monoclinic zirconia, +0.75% (001) biaxial strain; DFT-PBE; longest distance from Zr to its first shell of neighbours 2.311 Å; strain normal to the (001) plane -0.693 %